Simulation summary

r2SCAN meta-GGA run on tetragonal Sr2AgAu3As4 in #115 finished: bare intraband plasma frequency ħω_p = 3.79 eV, smallest eigenvalue of the unscreened plasma frequency tensor = 2.56 eV, ħω of the lowest plasmon = 12.95 eV, opaque-surface solar absorptance α_sol = 52 %, luminous transmittance of a 10 nm thick film = 38 %, hyperbolic spectral bandwidth Δ(ħω) = 0.00 eV
r2SCAN meta-GGA run on Fe3Ni12Cu in P4/mmm finished: Fe 3d PDOS at EF (states/eV/Fe atom) = 0.29, Ni 3d PDOS at EF (states/eV/Ni atom) = 0.60, Cu 3d PDOS at EF (states/eV/Cu atom) = 0.32
r2SCAN meta-GGA run on monoclinic MgNb2Co3Sb3 in #9 finished: V/N = 17.5 Å3/atom
r2SCAN meta-GGA run on tetragonal Hf2VZn in #123 finished: electric field gradient (EFG) Vzz at hafnium nuclei = -0.64 ×10²¹ V/m², asymmetry parameter η of the Hf EFG tensor = 0.00, Hf quadrupolar coupling magnitude = 51.9 MHz, highest NQR transition frequency for Hf = 11.1 MHz, electric field gradient (EFG) Vzz at vanadium nuclei = 2.68 ×10²¹ V/m², asymmetry parameter η of the V EFG tensor = 0.00